First-principles data

[r²SCAN] Ge₂U (space group Cmmm): magnetization M = 0.00 μB per atom [measured: saturation moment per atom = 0.48 μB (spontaneous moment from magnetization)]
[r²SCAN] AuIn₃Mg₆ (space group P4/mmm): magnetization M = 0.00 μB per atom
[rev-vdW-DF2] SSb₂Se₂ (space group R3m): magnetization M = 0.00 μB per atom
[r2SCAN+rVV10] Ba₃Sb₃Sc (space group P2₁/c): magnetization M = 0.00 μB per atom
[r²SCAN] Ga₃ZnZr₄ (space group Pmm2): magnetization M = 0.00 μB per atom
[r²SCAN] Ir₇Ru₃ (space group C2/m): magnetization M = 0.00 μB per atom
[r²SCAN] K₃Se₃Sn (space group P2₁/c): magnetization M = 0.00 μB per atom
[r²SCAN] pyrargyrite (Ag3SbS3) (space group R3c): magnetization M = 0.00 μB per atom
[r2SCAN+rVV10] argyrodite-type Ag₈S₆Ti: magnetization M = 0.00 μB per atom
[r2SCAN+rVV10] Cs2Te3 (space group Immm): magnetization M = 0.00 μB per atom
[r²SCAN] Ca2HfO4 (space group Pbam): magnetization M = 0.00 μB per atom
[HSE06] CuGaSSe (space group Cc): magnetization M = 0.00 μB per atom
[r²SCAN] Ba3Bi5 (space group Fdd2): magnetization M = 0.00 μB per atom
[r²SCAN] Ca₅S₄Te (space group I4/mmm): magnetization M = 0.00 μB per atom
[r2SCAN+rVV10] NaCuTe2 (space group P4/nmm): magnetization M = 0.00 μB per atom
[r2SCAN+rVV10] Ba2BiNbO6 (space group R-3): magnetization M = 0.00 μB per atom